DFT results

formula; space group; case; theory; energy of a vacancy of O with the RPA's correction [eV]
KRuO3; Pm-3m; V_O⁰ defect; r2SCAN with the RPA's correction; 2.43
Ba2RuTaO6; Fm-3m; V_O⁰ defect; r2SCAN with the RPA's correction; 4.92
Tl2Ag5O6; P-31m; V_O⁰ defect; r2SCAN with the RPA's correction; 0.59
Li3BiMg2O6; C2/m; V_O⁰ defect; r2SCAN+rVV10 with the RPA's correction; 2.80
Pb4TiIr3O14; R-3m; V_O⁰ defect; r2SCAN with the RPA's correction; -0.02
Ca2HfZrO6; P21/c; neutral O vacancy; r2SCAN with the RPA's correction; 7.29
NaCd3O4; Cmmm; V_O⁰ defect; r2SCAN with the RPA's correction; -0.22
Pb2HfO6; P42/mnm; V_O⁰ defect; r2SCAN with the RPA's correction; 3.14